First-principles data

According to r²SCAN+rVV10, a surface Pt atom (bonded to 9 Pt, and to C of the adsorbate; 0.1 Å above the adsorbate-free surface's top heavy atom; one of 2 alike) beside the adsorbed product of the step Ni(CO)4 → Ni(CO)3* + CO* on bare Pt(111) (coverage 0.94 per nm²) (remark: the program warned about the relaxation's electronic state; the product may have lower forms) has a smallest bonded Pt–Pt distance of 2.69 angstrom, a d<sub>max</sub>(Pt–Pt) of 2.87 angstrom and an interatomic distance of the Pt-C bond (substrate to adsorbate) of 2.08 angstrom.